crystal	space group	case	theory	remark	computed bandgap [eV]
AuAsTe	#12	(001)-oriented surface, d_slab = 19.7 Å	hybrid DFT (HSE06)	-	0.0
In4Ni2MgCa	#38	(010)-oriented surface, d_slab = 6.3 Å	hybrid DFT (HSE06)	-	0.0
SrMgZn2F8	Cmmm	(100) surface, 10.1 Å film	hybrid DFT (HSE06)	-	5.9
HgNa2F4	#12	(010)-oriented surface, d_slab = 5.1 Å	hybrid DFT (HSE06)	-	3.4
AlMoHf6	#139	(100)-oriented surface, d_slab = 11.3 Å	N12	-	0.0
TiZn3	-	(0001) film, about 8 Å thick	hybrid DFT (HSE06)	-	0.0
Ga4Eu	#139	(100)-oriented surface, d_slab = 4.3 Å	hybrid DFT (HSE06)	-	0.0
Au2Ba4S4BrCl	#10	-	hybrid DFT (HSE06)	doubtful: the cells may differ in a second way, such as a distortion that only some of them made, so their differences needn't come from the stated change	3.1